Calculated properties

r²SCAN+rVV10 gives TlInS2-III [P63/mmc] an E_f of -0.7 eV atom⁻¹.
r²SCAN+rVV10 predicts that monoclinic Nb5Sn6Se16 [C2] has an E_f of -0.8 eV atom⁻¹.
DFT-r2SCAN gives KCa3(CO3)2F3 [P321] an E_f of -2.8 eV atom⁻¹.
DFT-r2SCAN gives orthorhombic ZnK2OS [Ima2] an E_f of -1.3 eV atom⁻¹.
r²SCAN+rVV10 predicts that trigonal SrRa2Cl6 [P-3m1] has an E_f of -2.9 eV atom⁻¹.
DFT-r2SCAN gives tetragonal SrPoF4 [I4/mcm] an E_f of -3.0 eV atom⁻¹.
DFT-r2SCAN gives ScTaTcIr [F-43m] an E_f of -0.8 eV atom⁻¹.
DFT-r2SCAN gives orthorhombic Mg4Na3RbF12 [Pmn2_1] an E_f of -3.5 eV atom⁻¹.